{"formula": "InPS4", "sg": "I-4, #82", "case": "Si at the P position, 1 in 5", "xc": "LDA", "substitutional energy [eV]": 0.0}
{"formula": "magnesium zinc cadmium oxide (Mg3Zn2CdO6)", "sg": "P31m, #157", "case": "Ga at the Zn position, 1 in 6", "xc": "PET-OMat-S (machine-learned potential)", "substitutional energy [eV]": -0.4}
{"formula": "Si6CGe5", "sg": "Cm, #8", "case": "Ga at the Si position (site 3 of 6), 1 in 18", "xc": "LDA", "substitutional energy [eV]": 0.1}
{"formula": "LiGaS2", "sg": "R3m", "case": "Pb substituting for Li, 1 in 7", "xc": "PBE", "remark": "doubtful", "substitutional energy [eV]": 2.4}
{"formula": "Mo3S4SeTe", "sg": "Cm, #8", "case": "I at the S position (site 1 of 4), 1 in 20", "xc": "PBE+D3(BJ)", "substitutional energy [eV]": 2.2}
{"formula": "hafnium zirconium carbide (HfZrC)", "sg": "Pmn21, #31", "case": "Y at the Hf position, 1 in 8", "xc": "r2SCAN", "substitutional energy [eV]": 1.1}
{"formula": "Ti-W-Al compound TiWAl6", "sg": "C2/m, #12", "case": "Sn at the Al position (next to 8 Al, 1 Ti and 3 W), 1 in 18", "xc": "SCAN", "remark": "doubtful: it includes the strain energy of another functional's geometry", "substitutional energy [eV]": 1.4}
{"formula": "Ga2S2Te", "sg": "I41md, #109", "case": "Hg at the Ga position, 1 in 12", "xc": "PBEsol", "substitutional energy [eV]": 1.8}
{"formula": "Al2NP", "sg": "R3m", "case": "Si substituting for P, 1 in 7", "xc": "r²SCAN+D3(BJ)", "remark": "doubtful: it includes the strain energy of another functional's geometry", "substitutional energy [eV]": 2.8}
{"formula": "copper indium aluminum oxide (CuIn2Al3O8)", "sg": "P1, #1", "case": "Ga at the In position (site 2 of 2), 1 in 4", "xc": "PBE", "substitutional energy [eV]": -0.7}
{"formula": "C15 Au2Na", "case": "Zn at the Au position, 1 in 16", "xc": "MACE-MPA-0 (machine-learned potential)", "substitutional energy [eV]": 0.0}
{"formula": "ordered Si0.5Ge0.5", "sg": "P1, #1", "case": "In at the Si position (site 5 of 5), 1 in 15", "xc": "PBEsol", "remark": "doubtful: the k-mesh, or the interpolation on it, may be too coarse", "substitutional energy [eV]": 0.7}
{"formula": "ordered Ga0.25Al0.75P0.25Sb0.5As0.25", "sg": "Pm, #6", "case": "Ge at the Sb position (next to 4 Al), 1 in 8", "xc": "PET-OMat-S (machine-learned potential)", "substitutional energy [eV]": 0.6}
{"formula": "CdSn5O6", "sg": "Pmm2", "case": "Sb substituting for Sn (site 2 of 3), 1 in 10", "xc": "PBE", "remark": "doubtful", "substitutional energy [eV]": 0.5}
{"formula": "yttrium cobalt boride (YCo2B2)", "sg": "I4/mmm, #139", "case": "Mn at the Co position, 1 in 10", "xc": "PBE", "remark": "doubtful: it includes the strain energy of another functional's geometry", "substitutional energy [eV]": 0.6}
{"formula": "W3GeSi5", "sg": "Imm2, #44", "case": "Ga at the Si position (next to 5 Si and 5 W), 1 in 15", "xc": "PBE", "substitutional energy [eV]": 0.5}
{"formula": "ordered Ti2In0.5Al0.5C", "sg": "P-6m2, #187", "case": "N at the C position, 1 in 8", "xc": "PBE", "remark": "doubtful: it includes the strain energy of another functional's geometry", "substitutional energy [eV]": -2.1}
{"formula": "ordered W0.5Mo0.5SSe", "sg": "P3m1, #156", "case": "Cl at the S position (next to 3 Mo), under -1.5% of biaxial strain in the (0001) plane, 1 in 8", "xc": "optB88-vdW", "remark": "doubtful: it includes the strain energy of another functional's geometry", "substitutional energy [eV]": 1.0}
{"formula": "CrB-type niobium monoboride", "case": "C at the B position, 1 in 14", "xc": "PET-MAD-S 1.6 (machine-learned potential)", "substitutional energy [eV]": 1.5}
{"formula": "Ta", "sg": "Im-3m", "case": "V substituting for Ta, 1 in 32", "xc": "PBE", "substitutional energy [eV]": 0.2}
{"formula": "ordered AlAs0.875Sb0.125", "sg": "C2, #5", "case": "Zn at the Al position (site 2 of 4), 1 in 16", "xc": "r2SCAN", "substitutional energy [eV]": 1.3}
{"formula": "In3GaP4", "sg": "Pmm2", "case": "Mg substituting for In (site 2 of 2), under +1.5% of biaxial strain in the (001) plane, 1 in 12", "xc": "PBEsol", "substitutional energy [eV]": 0.1}
{"formula": "wurtzite CdS", "sg": "P63mc", "case": "In substituting for Cd, 1 in 18", "xc": "LDA", "remark": "doubtful: it includes the strain energy of another functional's geometry", "substitutional energy [eV]": 0.8}
{"formula": "GeSi3", "sg": "P3m1", "case": "Al substituting for Si (next to 1 Ge and 3 Si), 1 in 27", "xc": "r2SCAN", "remark": "doubtful", "substitutional energy [eV]": 0.5}
{"formula": "La-Hg compound LaHg2", "sg": "P6/mmm, #191", "case": "Sr at the La position, under -3% of biaxial strain in the (0001) plane, 1 in 12", "xc": "PBE", "substitutional energy [eV]": 0.0}
{"formula": "TaNbO5", "sg": "P21/m", "case": "N substituting for O (next to 1 Nb and 1 Ta), 1 in 20", "xc": "SevenNet-l3i5 (machine-learned potential)", "substitutional energy [eV]": 4.4}
{"formula": "scandium indium gallium oxide (ScInGa2O6)", "sg": "P-3m1, #164", "case": "Pb at the Ga position, 1 in 6", "xc": "PBE", "remark": "doubtful: it includes the strain energy of another functional's geometry", "substitutional energy [eV]": 3.5}
{"formula": "BeHgZn2Te4", "sg": "Pmm2", "case": "Sb substituting for Te (next to 2 Be and 2 Hg), 1 in 16", "xc": "PET-OMat-S (machine-learned potential)", "substitutional energy [eV]": 0.9}
{"formula": "ordered W0.25Mo0.75S2", "sg": "Pmm2, #25", "case": "P at the S position (site 3 of 4), 1 in 16", "xc": "r²SCAN+D3(BJ)-ATM+SOC", "remark": "doubtful: it includes the strain energy of another functional's geometry", "substitutional energy [eV]": 1.9}
{"formula": "InBP2", "sg": "R3m, #160", "case": "Sn at the In position, 1 in 7", "xc": "LDA", "remark": "doubtful: it includes the strain energy of another functional's geometry", "substitutional energy [eV]": 0.6}
{"formula": "rock-salt PbTe", "sg": "Fm-3m", "case": "Ag substituting for Pb, 1 in 16", "xc": "r2SCAN", "remark": "doubtful", "substitutional energy [eV]": 1.5}
{"formula": "orthorhombic iridium monosilicide", "case": "Al at the Si position, 1 in 16", "xc": "PBE", "substitutional energy [eV]": 0.1}